Simulation summary

Formula; Space group; Theory; Average Bader volume of Pd [Å3]; Average Bader volume of Pt [Å3]; Average Bader volume of Al [Å3]
PdPt9Al2; P4/mmm, #123; DFT-r2SCAN; 13.7; 17.2; 5.0